First-principles data

Compound  Space group  Case  Functional  Remark  Result  experimental value
CrHf2In  P4/mmm  -  DFT (PBEsol)  -  density of states within about 0.4 eV of the Fermi level 0.746 states/eV per atom  -
Ba4Bi2S  C2/m  -  HSE06 hybrid DFT  -  computed widest gap near the Fermi level 0.843 eV; computed gap between filled and empty levels 0.843 eV  -
CeSn  P63/mmc  (10-10) surface, 15.1 Å slab  HSE06 hybrid DFT  doubtful: it includes the strain energy of another functional's geometry  surface energy 0.60 J/m2  -
Al2As3In  Pmn21  (010) surface, 12.4 Å slab  r2SCAN meta-GGA  -  electron affinity 3.94 eV  -
CdS2Se3Zn4  R3m  (11-20) surface, 6.0 Å slab  mBEEF  -  ionization energy 6.25 eV  -
CaNiSi3  I4mm  (100) surface, 8.1 Å slab  HSE06 hybrid DFT  -  computed band gap 0.00 eV  -
titanium(III) oxide (Ti2O3)  -  (11-20) film, slab thickness of about 8 Å  DFT (PBEsol)  -  work function 3.80 eV  -
BrCoS  C2/m  sheet, 1L nanosheet  rev-vdW-DF2  -  formation energy -0.54 eV/atom  -
InN7Sc4Y2  R-3m  cadmium substituting for scandium (site 2 of 2), sublattice concentration 1/12  HSE06 hybrid DFT  doubtful  net spin moment of the cell 0.500 μB; largest spin moment on one atom 0.042 μB  -
melilite-type Ge2OS6Sr2Zn  -  -  vdW-DF3-opt2  -  computed band gap 2.21 eV  band gap = 3.73 eV (tetragonal)
Cd2SSeTe4Zn4  Cm  -  r2SCAN meta-GGA  -  hole mass (harmonic mean over directions) 0.250 m_e; energy of mixing from Cd2Zn4STe5 and Cd2Zn4SSe5 in the Cm structure 15.20 meV/atom  -
GePdSe4  -  neutral selenium-site vacancy (next to 2 Ge and 1 Pd) in a sheet, supercell size: 36 atoms, reference: pure elements  SevenNet-0 (machine-learned potential)  -  formation energy -0.31 eV  -
AuLa2Ni4Sb3  P-4m2  silver substituting for gold, sublattice concentration 1/4  DFT (PBEsol)  -  density of states within about 0.4 eV of the Fermi level 0.584 states/eV per atom  -
B2 cobalt monosilicide  -  -  AM05  -  density of states within about 0.4 eV of the Fermi level 0.773 states/eV per atom; spin polarisation near the Fermi level -20.95 %; largest spin moment on one atom 0.342 μB  -
CdN2Si  I-42d  (110) surface, 16.9 Å slab  HISS+SOC  -  electron affinity 3.23 eV  -
titanium monosilicide (TiSi)  Cmmm  (010) surface, 6.2 Å slab  DFT-LDA  -  work function 3.84 eV  -
BiSe5Y6  C2/m  (010) surface, 18.4 Å slab  HSE06 hybrid DFT  -  work function 2.72 eV  -
Cs2PbCl2Br2  I4/mmm  -  MS-PBEl  -  hole mass (harmonic mean over directions) 0.404 m_e  -
BaPtIn5  P4/mmm  neutral Pt-on-In antisite (3-fold site), 28-atom cell, from the pure elements  DFT-LDA  doubtful: it includes the strain energy of another functional's geometry  formation energy 0.83 eV  -
In3SeF7  -  Br substituting for F (site 1 of 3) in a sheet, 1 in 21  HSE06 hybrid DFT  -  computed widest gap near the Fermi level 4.464 eV; computed gap between filled and empty levels 4.464 eV  -
CrCu4Se4  I-42m  neutral antisite copper on the chromium sublattice, cell size N_atoms = 36  r2SCAN meta-GGA  -  density of states within about 0.4 eV of the Fermi level 0.502 states/eV per atom; spin polarisation near the Fermi level 39.41 %; net spin moment of the cell 5.558 μB; largest spin moment on one atom 2.951 μB  -
ordered HfSi0.75Ge0.25  Pm-3m  -  DFT (PBEsol)  -  volume 18.9 Å³/atom  -
tin arsenide (SnAs)  -  sheet  mBEEF  -  electron affinity 4.29 eV  -
cubic calcium metasilicate perovskite  -  antimony substituting for calcium, sublattice concentration 1/8  HSE06 hybrid DFT  -  net spin moment of the cell 1 μB; largest spin moment on one atom 0.692 μB  -